Simulation summary

Ga2Te2S in Cc | WC (remark: doubtful: it includes the strain energy of another functional's geometry) | formation energy: -0.41 eV per atom
Al3Au5CoZr3 in Imm2 | PET-OMat-S (machine-learned potential) | formation energy: -0.55 eV per atom
tantalum digermanide (TaGe2) in P4/nmm | r2SCAN meta-GGA | formation energy: -0.13 eV per atom
InTi2C in R3m | RPA@r2SCAN | formation energy: -0.70 eV per atom